First-principles data

When a (010)-oriented slab of FeCo2B (thickness ≈ 10 Å, Mn substituted for the outermost Co) is calculated with GGA-PBEsol, the work function φ is 3.88 eV.
When the (010) surface of HgZnS2 (Pmc21) (6.9 Å film) is calculated with HSE06 hybrid DFT, the conduction band minimum below the vacuum level is 4.02 eV.
When YAgAl(10-10) surface (P-62m) (6.2 Å slab) is calculated with HSE06 hybrid DFT (remark: doubtful), the density of electronic states g(E) within roughly 0.2 eV on either side of the Fermi level is 0.605 states/eV per atom.
When Y2Pt6Si(0001) surface (R-3m) (11.5 Å slab) is calculated with r2SCAN meta-GGA, the average nearest-neighbor distance is 2.508 angstrom, the z_max − z_min of the slab's atomic positions is 9.192 angstrom and the minimum nearest-neighbour distance is 2.377 angstrom.
When the (110) surface of Mn2Au3Al (P4mm) (9.5 Å film) is calculated with MS-PBEl, the density of electronic states g(E) within roughly 0.2 eV on either side of the Fermi level is 0.370 states/eV per atom, the degree of spin polarisation around E_F is -13.40 % and the highest spin magnetic moment among all atomic sites is 4.232 μ_B.
When a neutral Se vacancy (next to 3 Cd and 1 Hg) in Cd3HgSe2Te2 (Pm) (32-atom cell, from the pure elements) is calculated with PET-MAD-S 1.6 (machine-learned potential), the energy of formation is 2.15 eV.
When a (110) film of TiMo2 (about 11 Å thick) is calculated with GGA-PBEsol, the a is 4.403 angstrom, the b is 9.484 angstrom, the average nearest-neighbor distance is 2.624 angstrom and the out-of-plane distance between the outermost atoms is 8.670 angstrom.
When In3Bi3TeSe5 (Cm) is calculated with r2SCAN meta-GGA, the polycrystalline P-wave velocity is 2.324 km s⁻¹, the polycrystalline shear wave velocity is 1.195 km s⁻¹ and the θ_D^el is 126.5 K.